decomposition of Ti(C<sub>6</sub>H<sub>6</sub>)<sub>2</sub>* to Ti(C<sub>6</sub>H<sub>6</sub>)* + C<sub>6</sub>H<sub>6</sub>* on C54-structured TiSi<sub>2</sub>(111) with Si termination and a precoverage of 8.8 Si/nm², lateral cell area: 1.82 nm² by harmonic transition-state theory on r²SCAN+rVV10//rev-vdW-DF2 (remark: the same calculation in rev-vdW-DF2 missed its lab check on clean surfaces' barriers; the search may have missed a lower arrangement of the layer; DFT didn't follow the whole path; may be too fast, as any rise to the separated fragments isn't counted) => log₁₀ of the forward rate constant k<sub>f</sub> (s⁻¹) at 200 °C 6.2, log₁₀ of the forward rate constant k<sub>f</sub> (s⁻¹) at 300 °C 7.8, log₁₀ of the forward rate constant k<sub>f</sub> (s⁻¹) at 400 °C 8.9, log10 of the reactive uptake coefficient per gas-surface collision at T = 300 °C 0.0
reaction Si<sub>3</sub>H<sub>8</sub>* → SiH<sub>3</sub>SiH<sub>2</sub>* + SiH<sub>3</sub>* on Si-terminated tetragonal WSi<sub>2</sub>(112) precovered with 14.5 Si per nm², lateral cell area: 1.24 nm² by rev-vdW-DF2 (remark: the layer rearranges into a lower form than its reference; the search may have missed a lower arrangement of the layer) => Si···Si distance in the TS, breaking bond 2.54 Å, magnitude of the imaginary vibrational wavenumber at the saddle point, slab kept rigid 153 cm⁻¹, Bader charge on the adsorbate in the transition state (net) 0.04 e, ZPE correction to E<sub>a</sub>,fwd -0.02 eV
hydroxylated monoclinic ZrO2(001), with 7.5 bridging OH per nm², Zr atom (in C9H24N3Zr; bonded to 3 N, and to 3 O of the surface) of the adsorbed product of the step O-H* + Zr(NEtMe)4 → O-Zr(NEtMe)3* + HNEtMe, coverage 0.93 per nm² by r²SCAN ΔSCF on r²SCAN+rVV10 geometries (remark: its lab check passed, but had no case like this; the product may have lower forms; less sure for a transition metal in a compound) => Zr 3d5/2 BE shift from the substrate signal -0.94 eV, initial-state contribution to the Zr 3d5/2 core-level shift relative to the substrate peak -0.87 eV, Zr 3d5/2 final-state shift vs. the substrate line -0.07 eV
α-cristobalite SiO<sub>2</sub>(101) slab bearing 4.9 single silanols (≡Si-OH) per square nanometer of surface, band of the symmetric Mo-Cl stretch of Cl bonded to Mo (one mode per cell) at the reacting site before the step O-MoCl4* + N2H4 → O-MoCl3(NHNH2)* + HCl (earlier: MoCl5 binds at O-H and loses Cl as HCl), A<sub>cell</sub> = 1.6 nm² by r²SCAN+rVV10 => average length of the bonds undergoing the stretching vibration 2.255 Å, Cartesian force constant of the bonded pair projected onto the bond axis 13.9 eV/Å²
CuAu-ordered GaAlAs<sub>2</sub> (space group P-4m2, tetragonal), Rh atom occupying an Al lattice site, ordered phase of the alloy by r²SCAN (remark: this charge state isn't settled) => rhodium Bader net charge at a total defect charge of 0 -0.03 e
interphase-boundary diffusion of S along coincidence-matched Cu(111)/Al-terminated α-Al<sub>2</sub>O<sub>3</sub>(0001), near-coincidence 13:4 cell, rotated through 13.9°, Al<sub>2</sub>O<sub>3</sub> layer under -4.2% and -4.2% in-plane strain by PBEsol (remark: the same calculation in r2SCAN missed its lab check; an idealized interface; metastable, as the host can rebuild around the defect; the cell's two interfaces act on each other across the thin layer) => E<sub>m</sub>(S_i) along [-101], interstitial or interstitialcy 0.56 eV, E<sub>m</sub>(S_i) along [1-21], interstitial or interstitialcy 0.56 eV
aqueous cleavage of the Ti-N bond of Ti(OOH)(OH)2-NHTi(OH)3 (a cluster model of titanium nitride in peroxide) by HO2⁻ (keeping its O-O bond), 3 extra explicit H2O, [etchant] = 1 M, incoming ligand coordinates to the metal first by ωB97M-V/SMD//B3LYP-D4 (remark: this method missed its lab check; includes the metal's uptake of water; the metal may hold too few waters; forms with a further bridge, which can be much lower, were left out) => Gibbs energy of the fourth intermediate relative to the separated reactants, with the bond whole and a new group other than water on the metal, 25 °C -107.1 kJ/mol, Gibbs free energy of the fourth transition state (Ti-N bond cleavage) relative to the separated reactants at 25 °C -71.4 kJ/mol, relative Gibbs energy of the post-reaction complex (25 °C, separated reactants as zero) -156.4 kJ/mol
periclase (MgO), pair made of an interstitial H atom and a Na atom occupying a Mg lattice site, charge -1, spin 1/2, about C3v symmetry, nucleus: Mg with 6 O at 2.05 to 2.14 Å, 3.45 Å from the atom with the most spin, mean of 6 alike by PBEsol on HSE06 geometries (remark: this charge is never the stable one) => ²⁵Mg NQCC -2.45 MHz, site spin magnetisation (Voronoi-cell integration) 0.002 electrons
amorphous multicomponent oxide with In, Ga and Zn cations in a mole ratio of 10:1:1, In atom (bonded to 6 O; to 5 O without the defect; 2.69 Å from the defect) at interstitial H (charge -1; as a hydroxyl; nearest metals In at 2.5 Å, In at 2.6 Å, In at 2.7 Å, In at 2.7 Å and In at 3.0 Å) by HSE06 on r²SCAN geometries (remark: such values missed their lab check, which had only other elements; a learned potential made the glass; it may ionize in a larger cell; metals trap two of the electrons, and in HSE06 such forms are almost never as stable as charge +1; includes a lasting rearrangement of the glass) => ¹¹⁵In quadrupolar coupling constant C_Q 242 MHz
Ge vacancy near the SiO<sub>2</sub>/Ge(001) interface, 7.7 Å into Ge from interface 1, 4-fold Ge-coordinated site by HSE06 (remark: one site in one model) => total spin magnetization in charge state -4 0.00 Bohr magnetons, closest Ge–Ge distance across the vacancy at charge -4 3.04 Å
MoSi<sub>2</sub> (space group I4/mmm, tetragonal), brittle cleavage along a (001) sheet of C solutes occupying Si lattice sites, C11b structure, C sheet of 2.44 nm⁻² or 1 per 4 primitive surface cells, uncharged cell, fracture plane between atomic layers spaced 1.33 Å, Si outermost on each face, relaxed cleaved surface carrying the C by r²SCAN => electron work function (of the face with C) 4.91 eV
an extra Na atom in amorphous Ta4N5, relaxed from the largest voids, mean over sites by RPBE on r²SCAN geometries (remark: not checked against measurements; a learned potential made the glass; the glass settled further at some sites; an estimate, as the glass settled further at some sites) => E<sub>sol</sub> vs. bulk Na 0.50 eV
clean Ru(10-10) surface after uptake of 8.7 S atoms/nm², reaction S(g) → S(surface), A = 0.92 nm² per surface cell by r²SCAN+rVV10 (remark: this method missed its lab check; r2SCAN+rVV10's magnetism here may be an artefact) => ΔE<sub>r</sub> averaged over coverage from 0 to this value -5.87 eV
Si(100)-(2×1), with one H on each dimer atom, band of the C-C stretch of CH3 bonded to C (mixed with the rock of CH3 bonded to C; the higher in wavenumber of 2 such; one mode per cell) at the reacting site after the step Si-H* + Ru(EtCp)(dmpd) → Si-Ru(EtCp)* + Hdmpd (dmpd = 2,4-dimethylpentadienyl), 1.2 nm² cell by PBEsol (remark: not checked against measurements; the product may have lower forms; rough, from few k-points) => infrared band strength per cell, summed over the two in-plane axes 0.2 km/mol
amorphous multicomponent oxide with In, Ga and Zn cations in a mole ratio of 2:3:1, O atom (bonded to 2 In and 2 Ga at 1.83 to 2.30 Å), quenched, defect-free, sample ID 6 by LAK on r²SCAN geometries (remark: such values missed their lab check; a learned potential made the glass; the sign means little, as η is near 1) => nuclear quadrupole coupling constant C_Q of ¹⁷O -3.38 MHz
anatase TiO<sub>2</sub>(001) hydroxylated to 4.7 terminal OH groups/nm², surface Ti atom (bonded to 4 O, and to O of the adsorbate; 1.5 Å below the adsorbate-free surface's top heavy atom) beside reacted butanal (turned into C4H9O2 (with OH from the slab, on Ti)), adsorbate coverage of 0.78 per nm² by HSE06 ΔSCF on r²SCAN+rVV10 geometries (remark: the real surface's full reconstruction is left out; its calibration, in a metal, may not carry over; other products may be lower; less sure for a transition metal in a compound) => Ti 2p3/2 core ionization energy (relative to the vacuum level of the surface with no adsorbate, calibrated using one experimental peak) 463.38 eV